| compound | space group | theory | computed band gap E<sub>g</sub> [eV] | measured |
|---|---|---|---|---|
| cubic sodium tantalate | Pm-3m | HSE06@PBE | 4.04 | NaTaO3 (orthorhombic perovskite, Pnma): band gap = 4.0 eV |